Computed values

OFR2 gives monoclinic Pd3WS3Se2 (Cm) (remark: doubtful: the average over energy may be far from the value at the Fermi level itself, and can even change the other way) a DOS within ~0.2 eV of EF of 0.439 states/eV per atom.
r2SCAN meta-GGA predicts that LuTaP2 (P63/mmc) has a DOS within ~0.2 eV of EF of 0.053 states/eV per atom.
DFT (PBEsol) gives orthorhombic Mn5Si (Cmmm) a DOS within ~0.2 eV of EF of 1.207 states/eV per atom, a spin polarization ratio near the Fermi energy of 41.73 %, a modulus of rigidity (Hill average) of 91.96 GPa, a Young's modulus (Voigt–Reuss–Hill average) of 247.0 GPa, a maximum site-projected spin moment of 2.175 Bohr magnetons and a Poisson's ratio (Hill) of 0.343.
HSE06 hybrid DFT gives triclinic AgIn (P-1) a DOS within ~0.2 eV of EF of 0.217 states/eV per atom.
HSE06 hybrid DFT gives trigonal Mg3Cu2ZnSi2 (P3m1) a DOS within ~0.2 eV of EF of 0.266 states/eV per atom.
MS-B86bl gives hexagonal PtNi5 (P-6m2) (+1.5% biaxial strain in the (0001) plane) a DOS within ~0.2 eV of EF of 1.069 states/eV per atom, a spin polarization ratio near the Fermi energy of -68.76 %, a maximum site-projected spin moment of 0.925 Bohr magnetons and a mean in-plane normal stress in the tension-positive convention of 5.161 GPa.
DFT (PBEsol) gives cubic ZrCo4Sn (F-43m) a DOS within ~0.2 eV of EF of 1.401 states/eV per atom, a spin polarization ratio near the Fermi energy of -47.19 %, a modulus of rigidity (Hill average) of 55.02 GPa, a Young's modulus (Voigt–Reuss–Hill average) of 150.5 GPa, an elastic constant C11 of 255.9 GPa and an elastic constant C12 of 156.9 GPa.
PBEsol+SOC gives tetragonal SrPt2ZnCd (I-4m2) (on the lattice of SrPt2ZnIn) a DOS within ~0.2 eV of EF of 0.410 states/eV per atom.